First-principles data

Within HSE06, SrAlRuO6 in P312 is found to have a computed least direct gap of 1.36 eV.